amorphous oxide with a metal composition of In:Ga:Zn = 1:3:2, O atom (neighbours Ga at 1.87 Å (which has 4 O), Zn at 1.89 Å (3 O), In at 2.08 Å (5 O); 3.74 Å from the defect) at an O vacancy holding one H (charge -1; as H on metal; the missing O was bonded to 2 In, 1 Ga and 1 Zn; nearest metals Ga at 2.1 Å, In at 2.2 Å, Zn at 2.2 Å, In at 2.4 Å and Zn at 3.2 Å) by LAK on r2SCAN geometries (remark: such values missed their lab check; a learned potential made the glass; it may ionize in a larger cell; metals trap two of the electrons, and in HSE06 such forms are almost never as stable as charge +1) -> ¹⁷O quadrupolar coupling constant C_Q 4.64 MHz, asymmetry parameter η of the electric field gradient tensor 0.12
amorphous oxide with a metal composition of In:Ga:Zn = 4:1:1, O atom (bonded to 3 In and 1 Zn; 3.30 Å from the defect) at interstitial H (charge -1; as a hydroxyl; nearest metals Zn at 2.4 Å, In at 2.7 Å, In at 3.1 Å, Ga at 3.1 Å and Ga at 3.2 Å) by LAK on r2SCAN geometries (remark: such values missed their lab check; a learned potential made the glass; it may ionize in a larger cell; metals trap two of the electrons, and in HSE06 such forms are almost never as stable as charge +1; includes a lasting rearrangement of the glass) -> ¹⁷O quadrupolar coupling constant C_Q 2.21 MHz
amorphous oxide with a metal composition of In:Ga:Zn = 3:2:1, O atom (bonded to 2 In and 1 Zn; to 2 In and 2 Zn without the defect; 2.70 Å from the defect) at an O vacancy (charge 0; the missing O was bonded to 1 In, 1 Ga and 2 Zn; nearest metals Ga at 1.7 Å, Zn at 2.0 Å, In at 2.4 Å, Zn at 2.5 Å and Ga at 3.2 Å) by HSE06 on r2SCAN geometries (remark: such values missed their lab check; a learned potential made the glass) -> ¹⁷O quadrupolar coupling constant C_Q 5.36 MHz
non-crystalline Ga-Zn oxide of metal composition Ga:Zn = 1:2, O atom (bonded to 1 Ga and 2 Zn; to 1 Ga and 3 Zn without the defect; 3.58 Å from the defect) at an O vacancy holding one H (charge -1; as H on metal; the missing O was bonded to 3 Ga; nearest metals Ga at 1.5 Å, Ga at 1.9 Å, Ga at 2.0 Å, Zn at 2.5 Å and Zn at 3.4 Å) by HSE06 on r2SCAN geometries (remark: such values missed their lab check; a learned potential made the glass; it may ionize in a larger cell; metals trap two of the electrons, and in HSE06 such forms are almost never as stable as charge +1) -> ¹⁷O quadrupolar coupling constant C_Q 4.09 MHz
amorphous Ga-Zn oxide (Ga:Zn = 1:5), O atom (bonded to 4 Zn; 3.89 Å from the defect) at interstitial H (charge -1; as H on metal; nearest metals Zn at 1.6 Å, Zn at 1.7 Å, Zn at 3.1 Å, Zn at 3.5 Å and Ga at 3.5 Å) by HSE06 on r2SCAN geometries (remark: such values missed their lab check; a learned potential made the glass; usually not the lowest form at this charge; includes a lasting rearrangement of the glass) -> ¹⁷O quadrupolar coupling constant C_Q -1.76 MHz
amorphous InGaZnO4 (cooled at 270 K/ps), O atom (bonded to 1 Ga and 3 Zn; to 1 Ga and 2 Zn without the defect; 3.19 Å from the defect) at an O vacancy with one H 4.0 Å away (charge +1; as H on metal; the missing O was bonded to 1 In and 2 Zn; the metals nearest to the vacant site are Zn at 1.8 Å, In at 2.2 Å, Zn at 2.3 Å, In at 2.8 Å and Ga at 3.1 Å) by LAK on r2SCAN geometries (remark: such values missed their lab check; a learned potential made the glass; includes a lasting rearrangement of the glass) -> ¹⁷O quadrupolar coupling constant C_Q -3.68 MHz
amorphous In-Ga-Zn oxide (In:Ga:Zn = 1:1:4), O atom (bonded to 4 Zn; 2.62 Å from the defect) at an O vacancy holding one H (charge -1; as H on metal; the missing O was bonded to 1 In and 2 Zn; nearest metals Zn at 1.6 Å, Zn at 1.8 Å, In at 1.8 Å, Zn at 2.8 Å and In at 2.9 Å) by r²SCAN (remark: such values missed their lab check; a learned potential made the glass; metals trap two of the electrons, and in HSE06 such forms are almost never as stable as charge +1) -> ¹⁷O quadrupolar coupling constant C_Q 1.32 MHz, asymmetry parameter η of the electric field gradient tensor 0.45
amorphous In-Ga oxide (In:Ga = 1:1), O atom (bonded to 3 Ga; 2.84 Å from the defect) at an O vacancy (charge 0; the missing O was bonded to 1 In and 2 Ga; nearest metals In at 1.3 Å, Ga at 1.6 Å, In at 3.5 Å, Ga at 3.5 Å and Ga at 3.5 Å) by LAK on r2SCAN geometries (remark: such values missed their lab check; a learned potential made the glass; includes a lasting rearrangement of the glass) -> ¹⁷O quadrupolar coupling constant C_Q 5.39 MHz
amorphous oxide with a metal composition of In:Ga:Zn = 1:2:1, O atom (of a hydroxyl; neighbours Ga at 2.09 Å (which has 5 O), In at 2.13 Å (6 O), In at 2.48 Å (5 O); H at 0.964 Å; 0.96 Å from the defect) at interstitial H (charge -1; as a hydroxyl; nearest metals Ga at 2.3 Å, Ga at 2.4 Å, In at 2.5 Å, Ga at 2.6 Å and In at 2.9 Å) by LAK on r2SCAN geometries (remark: such values missed their lab check; a learned potential made the glass; metals trap two of the electrons, and in HSE06 such forms are almost never as stable as charge +1; includes a lasting rearrangement of the glass) -> ¹⁷O quadrupolar coupling constant C_Q -6.01 MHz, asymmetry parameter η of the electric field gradient tensor 0.70
non-crystalline Ga-Zn oxide of metal composition Ga:Zn = 1:1, O atom (bonded to 3 Ga; 2.88 Å from the defect) at an O vacancy holding two H (charge +2; as one H on metal and a hydroxyl; the missing O was bonded to 2 Ga and 1 Zn; nearest metals Ga at 1.8 Å, Zn at 2.2 Å, Ga at 2.9 Å, Zn at 3.1 Å and Ga at 3.2 Å) by HSE06 on r2SCAN geometries (remark: such values missed their lab check; a learned potential made the glass) -> ¹⁷O quadrupolar coupling constant C_Q 5.78 MHz
non-crystalline In-Zn oxide of metal composition In:Zn = 1:3, O atom (bonded to 3 In and 1 Zn; 3.02 Å from the defect) at interstitial H (charge -1; as H on metal; nearest metals Zn at 1.7 Å, In at 1.9 Å, Zn at 2.2 Å, In at 2.5 Å and Zn at 2.9 Å) by HSE06 on r2SCAN geometries (remark: such values missed their lab check; a learned potential made the glass; usually not the lowest form at this charge) -> ¹⁷O quadrupolar coupling constant C_Q 2.90 MHz
non-crystalline In-Zn oxide of metal composition In:Zn = 2:1, O atom (bonded to 1 In and 2 Zn; 3.02 Å from the defect) at interstitial H (charge -1; as H on metal; nearest metals In at 1.8 Å, In at 2.1 Å, In at 2.4 Å, Zn at 3.0 Å and Zn at 3.1 Å) by HSE06 on r2SCAN geometries (remark: such values missed their lab check; a learned potential made the glass; usually not the lowest form at this charge) -> ¹⁷O quadrupolar coupling constant C_Q 5.67 MHz
amorphous oxide with a metal composition of In:Ga:Zn = 5:1:3, O atom (neighbours Zn at 1.92 Å (which has 3 O), In at 2.08 Å (5 O), In at 2.15 Å (5 O), In at 2.57 Å (5 O); 2.55 Å from the defect) at an O vacancy holding one H (charge -1; as H on metal; the missing O was bonded to 4 In; nearest metals In at 1.7 Å, In at 1.8 Å, In at 2.2 Å, In at 2.4 Å and Zn at 3.2 Å) by LAK on r2SCAN geometries (remark: such values missed their lab check; a learned potential made the glass; it may ionize in a larger cell; metals trap two of the electrons, and in HSE06 such forms are almost never as stable as charge +1) -> ¹⁷O quadrupolar coupling constant C_Q 2.39 MHz, asymmetry parameter η of the electric field gradient tensor 0.15
amorphous Ga-Zn oxide (Ga:Zn = 5:1), O atom (bonded to 3 Ga; 2.68 Å from the defect) at an O vacancy (charge 0; the missing O was bonded to 3 Ga; nearest metals Ga at 1.4 Å, Ga at 1.6 Å, Ga at 2.6 Å, Ga at 3.3 Å and Ga at 3.3 Å) by HSE06 on r2SCAN geometries (remark: such values missed their lab check; a learned potential made the glass; includes a lasting rearrangement of the glass) -> ¹⁷O quadrupolar coupling constant C_Q 4.25 MHz
amorphous Ga-Zn oxide (Ga:Zn = 2:1), O atom (bonded to 2 Ga and 1 Zn; 3.15 Å from the defect) at interstitial H (charge -1; as H on metal; nearest metals Ga at 1.6 Å, Zn at 1.8 Å, Zn at 3.0 Å, Ga at 3.4 Å and Ga at 3.4 Å) by r²SCAN (remark: such values missed their lab check; a learned potential made the glass; usually not the lowest form at this charge) -> ¹⁷O quadrupolar coupling constant C_Q 3.87 MHz, asymmetry parameter η of the electric field gradient tensor 0.63
non-crystalline In-Zn oxide of metal composition In:Zn = 5:1, O atom (bonded to 3 In; 3.76 Å from the defect) at interstitial H (charge +1; as a hydroxyl; nearest metals In at 2.6 Å, In at 2.8 Å, In at 2.9 Å, In at 2.9 Å and In at 3.1 Å) by LAK on r2SCAN geometries (remark: such values missed their lab check; a learned potential made the glass) -> ¹⁷O quadrupolar coupling constant C_Q 4.30 MHz
amorphous In-Ga-Zn oxide (In:Ga:Zn = 2:3:1), O atom (bonded to 2 Ga and 2 Zn; to 1 In, 2 Ga and 1 Zn without the defect; 1.84 Å from the defect) at an O vacancy with one H 3.9 Å away (charge -1; as H on metal; the missing O was bonded to 1 In, 2 Ga and 1 Zn; the metals nearest to the vacant site are Zn at 1.5 Å, Ga at 1.8 Å, Ga at 2.1 Å, Zn at 2.6 Å and In at 3.6 Å) by r²SCAN (remark: such values missed their lab check; a learned potential made the glass; metals trap two of the electrons, and in HSE06 such forms are almost never as stable as charge +1) -> ¹⁷O quadrupolar coupling constant C_Q 2.74 MHz, asymmetry parameter η of the electric field gradient tensor 0.65
non-crystalline In-Ga oxide of metal composition In:Ga = 3:1, O atom (bonded to 3 In and 1 Ga at 1.90 to 2.34 Å), undefected host, quenched structure no. 8 by LAK on r2SCAN geometries (remark: such values missed their lab check; a learned potential made the glass) -> ¹⁷O quadrupolar coupling constant C_Q -2.61 MHz
amorphous oxide with a metal composition of In:Ga:Zn = 2:1:1, O atom (bonded to 4 In; 2.92 Å from the defect) at an O vacancy with one H 2.2 Å away (charge -1; as H on metal; the missing O was bonded to 1 In and 2 Ga; the metals nearest to the vacant site are Ga at 1.0 Å, Ga at 1.8 Å, In at 2.7 Å, In at 3.0 Å and Zn at 3.4 Å) by r²SCAN (remark: such values missed their lab check; a learned potential made the glass; metals trap two of the electrons, and in HSE06 such forms are almost never as stable as charge +1) -> ¹⁷O quadrupolar coupling constant C_Q 1.46 MHz, asymmetry parameter η of the electric field gradient tensor 0.81
amorphous oxide with a metal composition of In:Ga:Zn = 3:1:1, O atom (bonded to 2 In and 1 Ga; 2.40 Å from the defect) at an O vacancy with one H 2.9 Å away (charge -1; as H on metal; the missing O was bonded to 2 In, 1 Ga and 1 Zn; the metals nearest to the vacant site are Ga at 1.4 Å, In at 2.0 Å, In at 2.2 Å, Zn at 2.4 Å and Ga at 3.2 Å) by LAK on r2SCAN geometries (remark: such values missed their lab check; a learned potential made the glass; the structure isn't a minimum in HSE06; it may ionize in a larger cell; metals trap two of the electrons, and in HSE06 such forms are almost never as stable as charge +1) -> ¹⁷O quadrupolar coupling constant C_Q 5.22 MHz
non-crystalline In-Zn oxide of metal composition In:Zn = 1:2, O atom (neighbours Zn at 1.94 Å (which has 4 O), In at 2.14 Å (5 O), In at 2.19 Å (6 O), Zn at 2.50 Å (4 O); 2.73 Å from the defect) at interstitial H (charge -1; as H on metal; nearest metals Zn at 1.6 Å, Zn at 1.7 Å, Zn at 3.2 Å, Zn at 3.2 Å and Zn at 3.2 Å) by HSE06 on r2SCAN geometries (remark: such values missed their lab check; a learned potential made the glass; usually not the lowest form at this charge) -> ¹⁷O quadrupolar coupling constant C_Q -2.45 MHz, asymmetry parameter η of the electric field gradient tensor 0.64
amorphous oxide with a metal composition of In:Ga:Zn = 1:4:1, O atom (bonded to 2 Ga and 1 Zn at 1.80 to 1.94 Å), undefected host, quenched structure no. 6 by LAK on r2SCAN geometries (remark: such values missed their lab check; a learned potential made the glass) -> ¹⁷O quadrupolar coupling constant C_Q 3.91 MHz
non-crystalline In-Ga oxide of metal composition In:Ga = 1:2, O atom (bonded to 1 In and 2 Ga; 3.11 Å from the defect) at an O vacancy holding two H (charge +2; as one H on metal and a hydroxyl; the missing O was bonded to 2 Ga; nearest metals Ga at 1.8 Å, Ga at 2.0 Å, Ga at 2.7 Å, In at 3.3 Å and In at 3.5 Å) by r²SCAN (remark: such values missed their lab check; a learned potential made the glass) -> ¹⁷O quadrupolar coupling constant C_Q 5.28 MHz, asymmetry parameter η of the electric field gradient tensor 0.47
non-crystalline In-Zn oxide of metal composition In:Zn = 1:5, O atom (bonded to 1 In and 3 Zn; 3.03 Å from the defect) at an O vacancy (charge +2; the missing O was bonded to 2 In and 2 Zn; nearest metals In at 2.2 Å, Zn at 2.2 Å, In at 2.4 Å, Zn at 2.5 Å and Zn at 3.2 Å) by r²SCAN (remark: such values missed their lab check; a learned potential made the glass; the structure isn't a minimum in HSE06) -> ¹⁷O quadrupolar coupling constant C_Q -1.63 MHz, asymmetry parameter η of the electric field gradient tensor 0.81